At the rev-vdW-DF2//r²SCAN+rVV10 level, the etch step (*O)SiF3 + PF5(g) → *OPF4 + SiF4(g) (PF5 breaking the last Si-O back bond; once the site has reacted with 2 HF) on α-cristobalite SiO2(101) with 4.9 single silanols per nm² (1.63 nm² cell) (remark: r2SCAN+rVV10 missed its lab check on barriers) shows an activation barrier (from the adsorbed state) of 1.81 eV, a transition-state energy (relative to the separated reactants) of 1.55 eV, a reverse barrier (from the adsorbed products) of 1.92 eV and an overall barrier (largest rise from any state to a later one, desorption included) of 1.81 eV.